Calculated properties

monoclinic Li2RuO3 (space group C2/m, monoclinic)
functional: time-dependent r2SCAN
TDDFT principal electron energy-loss peak position: 25.2 eV

orthorhombic Tm3Ir (space group Pnma, orthorhombic)
functional: r2SCAN
formation energy from the elements: -0.7 eV atom⁻¹